| Compound | Space group | Functional | Result |
|---|---|---|---|
| cubic PdAg$_{2}$Bi | F$\bar{4}$3m, cubic | DFT-r2SCAN | ratio of absorption cross-section to particle volume for a small sphere suspended in water at wavelengths of 400 to 700 nm 15 μm²/μm³; ratio of absorption cross-section to particle volume for a small sphere suspended in water at wavelengths of 700 to 1350 nm 4.8 μm²/μm³ |
| LaRuIn2 | Cmcm | DFT-r2SCAN | V$_{zz}$(La) 11.1 ×10²¹ V/m²; quadrupole asymmetry parameter for lanthanum 0.73; La quadrupolar coupling magnitude 55.2 MHz; highest nuclear quadrupole resonance frequency of lanthanum 11.2 MHz; V$_{zz}$(Ru) 15.1 ×10²¹ V/m²; quadrupole asymmetry parameter for ruthenium 0.19 |
| monoclinic SrCdZnO$_{3}$ | P2$_{1}$/m, monoclinic | DFT-HSE06 | calculated E$_{g}$ 2.65 eV |
| KTP-type silver titanyl phosphate | - | r2SCAN shifted to the HSE06 gap | n$_{a}$(589 nm) 1.94; refractive index n$_{b}$ at 589 nm 1.96; RI at 589 nm (along c) 1.98 |
| orthorhombic V$_{12}$WAl$_{3}$ | Pmmm, orthorhombic | DFT-r2SCAN | cell volume per atom 13.8 Å³/atom |
| tetragonal Ba$_{3}$Zn$_{2}$In | P4/mmm, tetragonal | DFT-r2SCAN | rigidity modulus 15.5 GPa; elastic modulus 38.1 GPa; Poisson's ratio 0.23; ρ$_{calc}$ 5.12 g/cm^3; hydrostatic bulk modulus 23.3 GPa; elastic anisotropy (universal index) 0.38 |
| tetragonal Ba$_{2}$SnAs$_{2}$ | P4/mbm, tetragonal | r2SCAN+rVV10 | ratio of absorption cross-section to particle volume for a small sphere suspended in water at wavelengths of 400 to 700 nm 13 μm²/μm³; ratio of absorption cross-section to particle volume for a small sphere suspended in water at wavelengths of 700 to 1350 nm 10 μm²/μm³ |
| tetragonal CaSnS$_{2}$F | P4/nmm, tetragonal | DFT-HSE06 | calculated band gap including spin-orbit coupling 0.00 eV |
| monoclinic BaCa$_{2}$Ag$_{2}$ | P2$_{1}$/m, monoclinic | DFT-r2SCAN | elastic constant C$_{11}$ 39.8 GPa; elastic constant C$_{12}$ 18.9 GPa; elastic constant C$_{13}$ 18.9 GPa; elastic constant C$_{22}$ 38.2 GPa; elastic constant C$_{23}$ 23.9 GPa; elastic constant C$_{33}$ 30.6 GPa |
| orthorhombic Y$_{3}$Rh$_{2}$Ge$_{7}$ | Cmmm, orthorhombic | DFT-r2SCAN | DOS at the Fermi level 0.45 per eV per atom |
| triclinic disodium dimolybdate (Na$_{2}$Mo$_{2}$O$_{7}$) | P$\bar{1}$, triclinic | DFT-r2SCAN | r2SCAN gap without SOC 4.17 eV |
| orthorhombic Cs$_{5}$PS$_{4}$Cl$_{2}$ | Amm2, orthorhombic | DFT-HSE06 | calculated minimum direct band gap 3.85 eV; calculated band gap including spin-orbit coupling 3.83 eV |
| rhombohedral CsLaIn$_{2}$Cl$_{6}$ | R3, rhombohedral | r2SCAN+rVV10 | enthalpy of formation -1.95 eV per atom |
| Cr9FeB6 | I4/m | DFT-r2SCAN | plasma energy 2.12 eV; rms band velocity at the Fermi level 1.69 ×10⁵ m/s; product of resistivity and mean free path 19.9 ×10⁻¹⁶ Ω m²; minimum unscreened plasma frequency 1.82 eV; Drude plasma energy (maximum over directions) 2.26 eV; electrical resistivity times electron mean free path (ρ·λ) for transport along the best axis 17.9 ×10⁻¹⁶ Ω m² |
| Ra(BF4)Cl | Pmn21 | DFT-r2SCAN | cell volume per atom 17.6 Å³/atom |
| SnHgAg2Te3S | #8 | r2SCAN+rVV10 | average volume of silver atoms by Bader partitioning 24.2 Å³; average volume of mercury atoms by Bader partitioning 28.9 Å³; average volume of tin atoms by Bader partitioning 24.5 Å³; average volume of tellurium atoms by Bader partitioning 38.5 Å³; average volume of sulfur atoms by Bader partitioning 27.7 Å³ |
| BaPtBi3 | Pmn21 | r2SCAN+rVV10 | ε$_{2}$^inter(3 eV) 13; ε$_{2}$^inter(5 eV) 7.3 |
| triclinic AgBi$_{6}$O$_{4}$(PO$_{4}$)$_{4}$ | P$\bar{1}$, triclinic | DFT-r2SCAN | rigidity modulus 36.1 GPa; elastic modulus 92.0 GPa; Poisson's ratio 0.28; ρ$_{calc}$ 7.13 g/cm^3; hydrostatic bulk modulus 66.5 GPa; elastic anisotropy (universal index) 1.2 |
| rhombohedral AuZnBi | R$\bar{3}$m, rhombohedral | r2SCAN+rVV10 | width of the photon-energy range with hyperbolic dispersion 0.00 eV; ⟨ε$_{2}$^inter⟩ (800–2500 nm) 40 |
| orthorhombic Ba$_{2}$SnGeSe$_{5}$ | Cmc2$_{1}$, orthorhombic | r2SCAN+rVV10 | B$_{0}$ 37 GPa |
| orthorhombic Li$_{3}$Mn$_{2}$Cl$_{7}$ | Cmc2$_{1}$, orthorhombic | DFT-HSE06 | highest Mn on-site moment magnitude within atom-centered spheres 4.48 μB |
| K2OsBr6 | C2/m | r2SCAN+rVV10 | AFM–PM transition temperature T$_{N}$ 82 K; molecular-field ordering temperature 106 K; Curie–Weiss temperature -98 K; spin wave (SW) bandwidth W$_{SW}$ 29 meV; maximum magnon velocity 20 km/s; lowest magnon velocity 15 km/s |
| Mg3ZrCd4 | P4/mmm | DFT-r2SCAN | real part ε$_{1}$ of the complex permittivity for 633 nm light -5.8; absorptive part ε$_{2}$ of the complex permittivity for 633 nm light 24 |
| hexagonal Hf$_{4}$InC$_{2}$Se | P$\bar{6}$m2, hexagonal | DFT-r2SCAN | plasma energy 3.20 eV; rms band velocity at the Fermi level 6.53 ×10⁵ m/s; product of resistivity and mean free path 31.5 ×10⁻¹⁶ Ω m²; minimum unscreened plasma frequency 2.03 eV; Drude plasma energy (maximum over directions) 3.65 eV; electrical resistivity times electron mean free path (ρ·λ) for transport along the best axis 24.3 ×10⁻¹⁶ Ω m² |
| triclinic C$_{26}$H$_{20}$N$_{2}$O$_{2}$S$_{4}$ | P$\bar{1}$, triclinic | r2SCAN+rVV10 | ρ$_{calc}$ 1.58 g/cm^3 |
| tetragonal CaAgMgF$_{6}$ | P4$_{2}$nm, tetragonal | DFT-r2SCAN | mean atomic spin moment of silver including its induced spin density 1 μB |
| trigonal Ni$_{10}$SnP$_{3}$ | P$\bar{3}$m1, trigonal | DFT-r2SCAN | ε$_{2}$^inter(3 eV) 11; ε$_{2}$^inter(5 eV) 7.2 |
| orthorhombic Sr$_{3}$Pt$_{3}$Ga$_{2}$ | Pnma, orthorhombic | DFT-r2SCAN | nearest-neighbour Pt–Ga distance 2.48 Å; nearest-neighbour Sr–Pt distance 3.02 Å |
| Ir6ZnGa5 | Cmmm | DFT-r2SCAN | DOS at the Fermi level 0.14 per eV per atom |
| tetragonal LaIn$_{2}$Sn | P4/mmm, tetragonal | DFT-r2SCAN | 5d-projected local density of states at the Fermi level per eV per lanthanum atom 0.50; 4f-projected local density of states at the Fermi level per eV per lanthanum atom 0.15; 5s-projected local density of states at the Fermi level per eV per indium atom 0.093; 5p-projected local density of states at the Fermi level per eV per indium atom 0.34; 5s-projected local density of states at the Fermi level per eV per tin atom 0.073; 5p-projected local density of states at the Fermi level per eV per tin atom 0.32 |
| monoclinic MgCuZn$_{11}$ | C2/m, monoclinic | DFT-r2SCAN | Cu 3d electron count per atom (filled states) 9.8; centre of gravity of the occupied Cu 3d states with respect to the Fermi energy -3.73 eV; Zn 3d electron count per atom (filled states) 10; centre of gravity of the occupied Zn 3d states with respect to the Fermi energy -7.93 eV |
| hexagonal Na$_{6}$MnO$_{4}$ | P6$_{3}$mc, hexagonal | DFT-HSE06 | highest Mn on-site moment magnitude within atom-centered spheres 3.93 μB |